Calculated properties

Crystal, Case, Functional, Remark, Result
baddeleyite-type hafnium oxide, "Os substituting for Hf, net spin 1 μB at charge -3 and 0 μB at charge -4, in a metastable form at charge -3", DFT (r2SCAN), "one charge is never the lowest (negative U); the host also self-traps holes; such barriers missed their lab check, and real ones can be far lower", classical capture barrier from the configuration-coordinate curves (hole capture at charge -4) 2.21 eV; Marcus capture barrier (hole capture at charge -4) 1.98 eV
breaking of the Ga-N bond in [Ga(OH)3-NH2]⁻ (a model cluster for GaN under alkaline conditions) by HCl in aqueous solution, "3 further explicit waters, etchant at 1 mol/L, its parts already together, a path on which the metal first binds the new group", ωB97M-V/SMD//B3LYP-D4, this method missed its lab check; includes the metal's uptake of water; the metal may hold too few waters, "Gibbs energy of the reactant complex relative to the separated reactants (25 °C) -105.9 kJ/mol; Gibbs energy of the first transition state relative to the separated reactants (Ga-Cl forms, 25 °C) -99.3 kJ/mol; Gibbs energy of the intermediate relative to the separated reactants (with the bond whole and a new group other than water on the metal, 25 °C) -105.9 kJ/mol; Gibbs energy of the second transition state relative to the separated reactants (Ga-N breaks, 25 °C) -75.1 kJ/mol; Gibbs energy of the product complex relative to the separated reactants (25 °C) -89.6 kJ/mol"